r²SCAN+rVV10 run on Ba2YGaS5 (space group P-1) finished: mean Bader basin volume (Ba) = 26.1 Å³, mean Bader basin volume (Y) = 14.7 Å³, mean Bader basin volume (Ga) = 11.8 Å³, mean Bader basin volume (S) = 31.2 Å³